Simulation summary

We ran vdW-DF on a neutral Ge vacancy in Sr4Zn3Ge (space group Pmm2) (32-atom cell, from the pure elements) (remark: doubtful: it includes the strain energy of another functional's geometry) and found that its E_f is 2.0 eV.
When NbW₂Cu₂Al₄ (space group C2/m, #12) is calculated with r2SCAN meta-GGA, the cell volume per atom is 15 Å^3/atom.
We ran PBEsol+DMFT on an Y₂Cr₂CSi₂(100) slab (space group C2/m, #12) (8.5 Å slab) and found that its largest paramagnetic-state d-shell local moment at long times is 4.115 μ_B and its largest unscreened (instantaneous) d-shell local moment is 4.236 μ_B.
We ran r2SCAN meta-GGA on Be-site Fe in zincblende BeSe (1 of 27 replaced) and found that its substitutional energy is 2.0 eV.
We ran HSE06 hybrid DFT on a NiSbTe(110) slab (space group P2₁3, #198) (8.9 Å slab) and found that its vacuum work function is 4.6 eV.
We ran MACE-MPA-0 (machine-learned potential) on a neutral Ca vacancy in Ca2Ni4InSb3 (space group P-4m2) (30-atom cell, from the pure elements) and found that its E_f is 3.0 eV.
We ran r2SCAN meta-GGA on Eu substituting for Y in Sr3YRhO6 (space group R-3c) (1 in 4) and found that its net μ_spin per cell is 6 μ_B and its largest local magnetic moment (spin contribution) is 6.142 μ_B.
When Sn-site Pb (next to 2 Si and 2 Sn) in Sn₄Ge₃Si₅ (space group Pm, #6) (1 of 8 replaced) is calculated with WC, the calculated energy separation between the highest filled and lowest empty states is 0.000 eV.
When S-site Cl (site 2 of 10) in CuZn₃InS₅ (space group P1, #1) (x_Cl = 5%) is calculated with SCAN0 (remark: doubtful), the calculated largest spacing between adjacent energy levels near the Fermi level is 1.638 eV.
We ran PET-MAD-S 1.6 (machine-learned potential) on La₂AgAs (space group Cmcm, #63) (remark: without LO-TO splitting) and found that its highest phonon wavenumber at q = 0 (without LO–TO splitting) is 197 cm^-1.
When the (010) surface of TaW3Mo4 (space group Immm) (8.9 Å film) is calculated with HISS, the density of states within about 0.2 eV of the Fermi energy is 0.544 states/eV per atom.
When Pd₈Zn₃ (space group C2/m, #12) is calculated with r2SCAN meta-GGA, the average distance between Pd and its 12 nearest neighbours is 2.743 Å.
When ordered K₀.₅Na₀.₅LiTiCrSe₄ (space group C2/m, #12) is calculated with HSE06 hybrid DFT, the net magnetic moment μ is 0.5 μ_B/atom.
When the (010) surface of FeF2 (space group Pbcn) (11.5 Å film) is calculated with HSE06 hybrid DFT (remark: not the ground state; doubtful), the calculated band gap is 3.2 eV.
When Zr-site Ti (site 4 of 4) in Zr₄VCN₄ (space group Cm, #8) (1 of 12 replaced) is calculated with r2SCAN meta-GGA, the substitutional energy is 0.3 eV.
When a Fr₂KAlCl₆(110) slab (space group Fm3̄m, #225) (11.2 Å slab) is calculated with r2SCAN meta-GGA, the electron affinity χ is 1.9 eV.
When ordered W₀.₅Mo₀.₅S₁.₅Te₀.₅ (space group Cm, #8) is calculated with PET-MAD-S 1.6+D3(BJ) (machine-learned potential), the incompressibility is 53 GPa.
When an ultrathin sheet of TaVMo₂O₁₁ (space group R3m, #160) (1-layer slab) is calculated with vdW-DF-C09, the cleavage energy E_cl is 0.7 J/m2.
We ran HISS on a CsSrBiBr₆(112̄0) slab (space group P312, #149) (3.8 Å slab) and found that its calculated lowest direct bandgap is 3.826 eV.
We ran CAM-B3LYP on O-site N in Ra₂FeTaO₆ (space group Fm3̄m, #225) (1 of 24 replaced) (remark: not the ground state) and found that its calculated largest spacing between adjacent energy levels near the Fermi level is 5.050 eV, its calculated energy separation between the highest filled and lowest empty states is 5.050 eV, its net μ_spin per cell is 19 μ_B and its largest local magnetic moment (spin contribution) is 4.229 μ_B.
We ran optB86b-vdW on a SrPd₄Si₄(100) slab (space group I4/m, #87) (8.3 Å slab) and found that its calculated band gap is 0.0 eV.
When an AlGeO₃(101̄0) slab (space group P3̄1m, #162) (8.4 Å slab) is calculated with HSE06 hybrid DFT, the nearest-neighbor distance averaged over all atoms is 1.787 Å, the slab thickness d between the centres of the outermost atoms is 7.162 Å and the minimum interatomic distance is 1.766 Å.
We ran r2SCAN meta-GGA on Au₂Ag (space group Cmcm, #63) and found that its calculated band gap is 0.0 eV.
When a Rb₂NaRuF₆(110) slab (space group Fm3̄m, #225) (6.0 Å slab) is calculated with r2SCAN meta-GGA, the electron affinity χ is 3.2 eV.
We ran GGA-PBEsol on a neutral O interstitial in Ti2Rh6B (space group Fm-3m) (36-atom cell, from the pure elements) and found that its E_f is -0.1 eV.
We ran rVV10 on Mo₆PtAl (space group P4̄m2, #115) and found that its density of states within about 0.4 eV of the Fermi energy is 0.766 states/eV per atom.
When ScV₂B₆ (space group P6/mmm, #191) is calculated with GGA-PBEsol, the density of states within about 0.4 eV of the Fermi energy is 0.308 states/eV per atom.
We ran GGA-PBEsol on a Sc₆SiSe₅(010) slab (space group C2/m, #12) (17.2 Å slab) and found that its density of states within about 0.2 eV of the Fermi energy is 0.560 states/eV per atom.
When Sb-site Si in Li₂BiSbTe₄ (space group P2/m, #10) (1 of 4 replaced) is calculated with r2SCAN meta-GGA, the calculated largest spacing between adjacent energy levels near the Fermi level is 0.884 eV and the calculated energy separation between the highest filled and lowest empty states is 0.000 eV.
We ran GGA-PBEsol on Bi substituting for Ge in Fe2Pt5Ge (space group Pbam) (1 in 4) and found that its density of states within about 0.4 eV of the Fermi energy is 1.085 states/eV per atom, its net μ_spin per cell is 0.002 μ_B and its largest local magnetic moment (spin contribution) is 3.131 μ_B.
We ran r2SCAN meta-GGA on Bi-site P (site 2 of 2) in La₆As₂SbBi₃ (space group P1̄, #2) (1 of 9 replaced) and found that its cell parameter a is 4.565 Å, its cell length b is 9.152 Å, its unit cell dimension c is 10.21 Å, its doped-site bond distance d_avg, averaged over the 6 nearest neighbours is 3.152 Å and its change in average atomic volume is -1.323 %.
We ran GGA-PBEsol on a NiAuAgIn₂(112̄0) slab (space group P3m1, #156) (6.6 Å slab) and found that its vacuum work function is 4.5 eV.